Relaxed structures from a DFT study of the aqueous cleavage of the Si-Ge bond of SiH2(GeH3)-GeH3 (a cluster model of SiGe) by HF with acetic acid; 3 further explicit waters, its parts already together

They can include metastable forms and fragments. Learned potentials proposed many of the starting structures.

The reactants' complex (2 C, 1 F, 2 Ge, 19 H, 5 O and 1 Si atoms, singlet), relaxed in B3LYP-D4 in a continuum of water:
30
pbc="F F F"
Ge -0.198 -0.12 2.688
Si 0.38 1.527 1.055
Ge -1.522 2.869 0.513
F 4.369 0.893 0.505
C -3.121 -1.283 -0.32
C -1.726 -1.236 -0.866
O -1.535 -0.244 -1.721
O -0.844 -2.03 -0.55
O 0.863 0.182 -2.86
O 3.248 -1.252 0.828
O 1.807 -1.939 -1.301
H -1.52 -0.822 2.326
H -0.375 0.546 4.069
H 0.895 -1.204 2.827
H 0.903 0.872 -0.168
H 1.457 2.397 1.601
H -1.835 3.842 1.67
H -2.768 1.993 0.28
H -1.276 3.706 -0.761
H 0.87 -2.036 -1.011
H -3.841 -1.347 -1.15
H -3.323 -0.345 0.22
H -3.242 -2.138 0.356
H 1.745 -1.19 -1.928
H 0.829 0.165 -3.83
H 1.159 1.078 -2.63
H 3.888 0.021 0.64
H 2.629 -1.215 1.575
H 2.691 -1.5 0.03
H -0.605 -0.192 -2.088
